compound; space group; system; functional; remark; result
CoPt2Sn; P4/mmm; on the lattice of RhPt2Sn; PET-OMat-S (machine-learned potential); without LO-TO splitting; ω_max(Γ) 170 cm-1
SnGeO4; I-4m2; +1% biaxial strain in the (001) plane; PET-OMAD-S (machine-learned potential); -; V/N 12.3 Å³/atom
WAlS4; Cmmm; -; PET-OMAD-S (machine-learned potential); without LO-TO splitting; ω_max(Γ) 435 cm-1
monoclinic Sc6BiAs2Se3; C2/m; -; HSE06; -; lowest optical phonon frequency at Γ (imaginary shown as negative) 62.03 cm-1
tetragonal InGeGaTe3; I4mm; -; r2SCAN; -; lowest optical phonon frequency at Γ (imaginary shown as negative) -67.19 cm-1
rhombohedral BaPtAl2; R3m; -; BEEF-vdW; -; "N(E) within ~0.2 eV of EF 0.713 states/eV per atom; Fermi velocity averaged over the Fermi surface 3.513 10⁵ m/s"
tetragonal ordered Cd2Se0.5S0.5Po; I-4; -; PBEsol; -; "shear sound speed (polycrystalline) 1.421 km/s; θD^el 151.2 K"
monoclinic Zr2NiSi; P21/m; -; r2SCAN; -; N(E) within ~0.2 eV of EF 0.861 states/eV per atom